VSe (space group Cmcm) by HSEsol -> computed band gap 2.11 eV
Sr4AlTaO8 (space group C2/m) by r²SCAN -> computed band gap 3.48 eV
NbWO4 (space group Cmmm), +1.5% uniaxial strain along [100] by PBE -> computed band gap 0.00 eV
BSb, sheet by HSE06@PBE -> computed band gap 0.60 eV
Nb3Ta2C2N3 (space group Amm2) by r²SCAN -> computed band gap 0.00 eV
Sn2ScSrSi2 (space group Amm2), biaxially strained by -1.5% in the (001) plane by LDA -> computed band gap 0.00 eV
In2Sc5N7 (space group C2/m) by PBE -> computed band gap 0.89 eV
Al2GaScSe6 (space group R3) by WC -> computed band gap 0.73 eV
TiSiC2 (space group P3m1), biaxially strained by +2% in the (0001) plane, cell otherwise fixed by HSE06+D3(BJ) -> computed band gap 1.99 eV
Mo3WSe2Te6 (space group P3m1) by rVV10 -> computed band gap 0.33 eV
ZnSiSe3 (space group Cm), at 1 GPa by r2SCAN+rVV10 -> computed band gap 0.64 eV
ScYSi2O7 (space group C2), +1% uniaxial strain parallel to [100] by PBE -> computed band gap 4.62 eV
HfTeSe (space group P-3m1), strained +0.75% in shear between [1-100] and [11-20] by PBE+D3(BJ) -> computed band gap 0.00 eV
Bi3SbSe6, free-standing 2D crystal by HSE03 -> computed band gap 1.11 eV
GaScN2 (space group R-3m), with the lattice vectors of ScInN2 by r2SCANh -> computed band gap 2.55 eV
MoReO6 (space group P4/mmm), +1% uniaxial strain parallel to [100] by r²SCAN -> computed band gap 0.00 eV
α2-GaTi3, biaxially strained by -1.5% in the (0001) plane by r²SCAN -> computed band gap 0.00 eV
HgRbF3 (space group Pm-3m), biaxially strained by +3% in the (001) plane, cell otherwise fixed by LDA -> computed band gap 0.31 eV
PbCdH4 (space group P4/mmm) by WC -> computed band gap 0.00 eV
NiAs-type BaO (space group P63/mmc), -0.5% biaxial strain in the (0001) plane by GW (G0W0 from PBEsol) -> computed band gap 3.70 eV [expt.: unstrained BaO (Fm-3m): band gap 4.2 eV (single crystal)]
HgCaAs (space group P6_3/mmc) by r²SCAN -> computed band gap 0.00 eV
Al2NCl (space group Pmn2_1) by HSE06@PBE -> computed band gap 1.48 eV
Zr2LaKO6 (space group I-42m), biaxially strained by -1.2% in the (001) plane by r2SCAN+rVV10 -> computed band gap 4.32 eV
CuBr, free-standing 2D crystal, with the lattice vectors of CuI by LDA (VWN) -> computed band gap 1.43 eV